[PBEsol] Ca2AuO2Cl [R-3m], -2% isotropic strain within the (0001) plane: energy relative to the unstrained cell = 6.267 meV/atom, mean in-plane stress, positive in tension = -2.630 GPa
[PBEsol] Cu2CdSiSe4 [I-42m]: calculated band gap = 0.3 eV
[PBEsol] SnGeBi4Se8, sheet: formation energy = -0.3 eV/atom
[PBEsol] MnNi5In4 [P4/mmm]: density of states within about 0.2 eV of the Fermi level = 0.536 states/eV per atom, spin polarisation near the Fermi level = -6.11 %, largest spin moment on one atom = 3.395 μB
[r2SCAN] Hf3B2N [P-3m1]: volume = 13 Å³/atom
[HSE06] YScIn2N4 [I-4m2], cell parameters taken from YScGa2N4: onset of strong absorption (10 per μm) = 4.232 eV, reflectance at 589 nm = 20.15 %, refractive index at 589 nm = 2.629, extinction coefficient at 589 nm = 0.000, refractive index at 193 nm = 2.898, extinction coefficient at 193 nm = 1.440
[MACE-MPA-0 (machine-learned potential)] Fe6PtPd [Fm-3m], under uniaxial strain of +1% in the [001] direction: energy relative to the unstrained cell = 0.168 meV/atom, uniaxial stress, positive in tension = 0.462 GPa
[PBEsol+DMFT] MoS2 (molybdenum(IV) sulfide) [P-6m2], +1.5% isotropic strain within the (0001) plane: largest lasting moment of a d shell in the paramagnet = 0.047 μB, largest instantaneous moment of a d shell = 1.725 μB
[PET-OMAD-S (machine-learned potential)] BaSrAgBi [F-43m], -1% biaxial strain in the (111) plane: energy relative to the unstrained cell = 1.207 meV/atom, mean in-plane stress, positive in tension = -0.575 GPa
[HLE17] Cs6TaNbS8 [P-43m]: mean electron effective mass = 1.78 m_e
[r2SCAN] Ag3CuS2 [I41/a], -0.8% biaxial strain in the (001) plane: mean electron effective mass = 0.47 m_e
[MACE-MPA-0 (machine-learned potential)] In4AlP4Sb [Imm2]: elastic Debye temperature = 267.8 K
[PBEsol] Ba3HfZr2Sb6 [C2/m]: lowest optical phonon at the zone centre (negative if imaginary) = 56.01 cm⁻¹
[MACE-MPA-0 (machine-learned potential)] Ba2CdN2 [I4/mmm], +1% uniaxial strain along [110]: volume = 25 Å³/atom
[SCAN+rVV10] YAu [Cmcm]: density of states within about 0.2 eV of the Fermi level = 0.680 states/eV per atom, mean Fermi velocity = 4.014 10⁵ m/s
[LAK] NaCuBi2O2Se2 [P-4m2]: volume = 19 Å³/atom
[r2SCAN] BaMn2Ge2 [I4/mmm], -1% biaxial strain in the (001) plane: calculated band gap = 0.0 eV
[r2SCAN] Pt4PdCo7 [P-1]: net magnetic moment = 1.3 μB/atom
[r2SCAN] Ta3Mn2Ag [P4/mmm] (remark: without LO-TO splitting): highest zone-center phonon frequency = 299 cm-1
[TASK] MgCu2SiTe4 [I-42m]: hole mass (harmonic mean over directions) = 0.373 m_e
[SevenNet-l3i5+D3(BJ) (machine-learned potential)] Sr2AlNbO6 (strontium aluminum niobate) [P4/mmm]: lowest optical phonon at the zone centre (negative if imaginary) = 30.53 cm⁻¹
[HSE06] Mn3Al [P6_3/mmc] (remark: not the ground state): net magnetic moment = 2.5 μB/atom
[PBEsol] Ni3In2Te2 [C2/m], +1.5% isotropic strain within the (100) plane: density of states within about 0.2 eV of the Fermi level = 0.508 states/eV per atom, energy relative to the unstrained cell = 3.002 meV/atom, mean in-plane stress, positive in tension = 1.700 GPa
[WC] Li4HfS4 [I-42m]: calculated band gap = 3.0 eV